Co4Ga3Mn in #47, +1.6% biaxial strain parallel to (100) / N12 / mean density of states in a window of roughly ±0.2 eV centred on EF: 0.538 states/eV per atom / spin polarization near the Fermi level: 39.99 % / highest spin magnetic moment among all atomic sites: 2.921 μ_B
Au2Ga2Sr in #129, 4 GPa / HSE06 / mean density of states in a window of roughly ±0.2 eV centred on EF: 0.360 states/eV per atom
CeGeZn in #194 / PBEsol+SOC / mean density of states in a window of roughly ±0.2 eV centred on EF: 2.881 states/eV per atom / highest spin magnetic moment among all atomic sites: 0.474 μ_B / maximum magnitude of the site-projected orbital moment: 0.458 μ_B
Ag7Pb in Fm-3m / r2SCAN+rVV10 / mean density of states in a window of roughly ±0.2 eV centred on EF: 0.266 states/eV per atom
Ag5Sn in #155 / AM05 / mean density of states in a window of roughly ±0.2 eV centred on EF: 0.264 states/eV per atom
BiTi in #198 / GGA-PBEsol / mean density of states in a window of roughly ±0.2 eV centred on EF: 0.615 states/eV per atom / VRH shear modulus G: 46.06 GPa / Young's modulus (Voigt–Reuss–Hill average): 119.5 GPa / single-crystal elastic constant C11: 181.1 GPa / single-crystal elastic constant C12: 57.07 GPa / single-crystal elastic constant C44: 37.69 GPa
Cu6SiGe in Pmm2, -3% uniaxial strain along [100], other dimensions held / LDA (VWN) / mean density of states in a window of roughly ±0.2 eV centred on EF: 0.268 states/eV per atom
FePt2Ni in P4/mmm, +6.75% shear strain between [110] and [001] / r²SCAN / mean density of states in a window of roughly ±0.2 eV centred on EF: 0.566 states/eV per atom / mean Fermi speed: 4.432 10⁵ m/s / spin polarization near the Fermi level: -52.05 % / highest spin magnetic moment among all atomic sites: 3.487 μ_B / strain-induced change in total energy: 24.25 meV atom⁻¹ / shearing stress: 8.462 GPa
Al2C2NbZr3 in #156, +2% equibiaxial strain in (0001), other strain components zero / r²SCAN / mean density of states in a window of roughly ±0.2 eV centred on EF: 0.364 states/eV per atom / strain-induced change in total energy: 13.33 meV atom⁻¹ / average in-plane stress (σxx + σyy)/2 (tensile > 0): 6.243 GPa
Ge3Pb in #115, -0.5% biaxial strain parallel to (110) / GGA-PBEsol / mean density of states in a window of roughly ±0.2 eV centred on EF: 0.117 states/eV per atom / strain-induced change in total energy: 0.318 meV atom⁻¹ / average in-plane stress (σxx + σyy)/2 (tensile > 0): -0.383 GPa
Au2Lu in #191, under uniaxial strain of +3.6% in the [0001] direction, other dimensions fixed / WC / mean density of states in a window of roughly ±0.2 eV centred on EF: 0.594 states/eV per atom / mean Fermi speed: 6.035 10⁵ m/s / uniaxial stress (tension positive): 4.098 GPa
Al2Li in #225 / HSE06 / mean density of states in a window of roughly ±0.2 eV centred on EF: 0.307 states/eV per atom / mean Fermi speed: 13.37 10⁵ m/s
MoS3SeV in #6 / r²SCAN / mean density of states in a window of roughly ±0.2 eV centred on EF: 0.471 states/eV per atom
Ge2Te3 in #162 / TASK / mean density of states in a window of roughly ±0.2 eV centred on EF: 0.326 states/eV per atom
Co4PtCu in P-6 / GGA-PBEsol / mean density of states in a window of roughly ±0.2 eV centred on EF: 0.907 states/eV per atom / spin polarization near the Fermi level: -67.56 % / highest spin magnetic moment among all atomic sites: 1.706 μ_B / spin-orbit-induced magnetic anisotropy energy (positive for an easy axis): -0.048 meV atom⁻¹ / MAE per unit volume (positive for easy-axis anisotropy): -0.678 MJ/m³ / mL (most magnetic element): 0.071 μ_B
GaNi3Pt4 in #139 / r²SCAN / mean density of states in a window of roughly ±0.2 eV centred on EF: 0.840 states/eV per atom / spin polarization near the Fermi level: -59.73 % / highest spin magnetic moment among all atomic sites: 0.909 μ_B
Al5CuRh4 in #123, -2.4% biaxial strain parallel to (001) / GGA-PBEsol (remark: doubtful) / mean density of states in a window of roughly ±0.2 eV centred on EF: 0.259 states/eV per atom
CMn2 in #194 / GGA-PBEsol / mean density of states in a window of roughly ±0.2 eV centred on EF: 0.489 states/eV per atom / VRH shear modulus G: 240.8 GPa / Young's modulus (Voigt–Reuss–Hill average): 586.3 GPa / single-crystal elastic constant C11: 634.8 GPa / single-crystal elastic constant C12: 182.6 GPa / single-crystal elastic constant C13: 172.1 GPa
CuGa2Te4 in I-42m, started as I-42m / GGA-PBEsol / mean density of states in a window of roughly ±0.2 eV centred on EF: 0.468 states/eV per atom / VRH shear modulus G: 16.23 GPa / Young's modulus (Voigt–Reuss–Hill average): 42.50 GPa / single-crystal elastic constant C11: 53.14 GPa / single-crystal elastic constant C12: 33.23 GPa / single-crystal elastic constant C13: 27.88 GPa
In4NPSb2 in #160, +3% biaxial strain parallel to (0001) / SCAN / mean density of states in a window of roughly ±0.2 eV centred on EF: 0.122 states/eV per atom
As2Zn3 in #164, with the lattice vectors of Zn3Sb2 / WC / mean density of states in a window of roughly ±0.2 eV centred on EF: 0.266 states/eV per atom
Be4RuGe in F-43m / SCAN / mean density of states in a window of roughly ±0.2 eV centred on EF: 0.140 states/eV per atom
γ-AlTi / GGA-PBEsol / mean density of states in a window of roughly ±0.2 eV centred on EF: 0.912 states/eV per atom / mean Fermi speed: 3.687 10⁵ m/s / VRH shear modulus G: 70.95 GPa / Young's modulus (Voigt–Reuss–Hill average): 177.9 GPa / single-crystal elastic constant C11: 204.6 GPa / single-crystal elastic constant C12: 67.43 GPa [lab value: AlTi (γ, P4/mmm): shear modulus 75.7 GPa (298 K), Young's modulus 175 GPa]
Nb5Te2 in #139 / vdW-DF-cx / mean density of states in a window of roughly ±0.2 eV centred on EF: 0.843 states/eV per atom